DFT results

compound & system & method & remark & result \\
\hline
conversion of surface-bound N$_{2}$H$_{4}$ to surface-bound NH$_{2}$NH and one H adatom on Rh(211) with acac preadsorbed at an areal density of 1.7 nm⁻² & 1.78 nm² cell, acac: acetylacetonate & optB88-vdW//rev-vdW-DF2 & the same calculation in rev-vdW-DF2 missed its lab check on clean surfaces' barriers & activation barrier from the adsorbed reactant 0.89 eV; reverse activation barrier from the separately adsorbed products 0.99 eV \\
HCOOH* → COOH* + H* on Ir(211) at an hfac precoverage of 1.6 nm⁻² & 1.82 nm² cell, hfac: hexafluoroacetylacetonate & optB88-vdW//rev-vdW-DF2 & the same calculation in rev-vdW-DF2 missed its lab check on clean surfaces' barriers; the barrier may be too high, as the path starts above the reactants' lowest state; the path may rise further; only an estimate, as no saddle converged & activation barrier from the adsorbed reactant 0.53 eV; reverse activation barrier from the separately adsorbed products 1.29 eV \\
elementary step Mo(N(CH$_{3}$)$_{2}$)4* → Mo(CH$_{3}$NCH$_{2}$)(N(CH$_{3}$)$_{2}$)3* + H* on the Zn-covered Mo(110) surface (14.3 Zn atoms nm⁻²) & cell cross-section 1.75 nm^2 & optB88-vdW//rev-vdW-DF2 & the same calculation in rev-vdW-DF2 missed its lab check on clean surfaces' barriers; the barrier may be too high, as the path starts above the reactants' lowest state & activation barrier from the adsorbed reactant 1.45 eV; energy of the transition state relative to the gas-phase reactant 0.31 eV \\
Ru(CH$_{2}$CHCHCH$_{2}$)(CO)$_{3}$* → Ru(CH$_{2}$CHCHCH)(CO)$_{3}$* + H* on Ru(0001) precovered with 10.1 H/nm² & cell cross-section 1.59 nm^2 & r2SCAN+rVV10//rev-vdW-DF2 & the same calculation in rev-vdW-DF2 missed its lab check on clean surfaces' barriers; a ligand is bound by another atom than usual; the search may have missed a lower arrangement of the layer & activation barrier from the adsorbed reactant 0.62 eV \\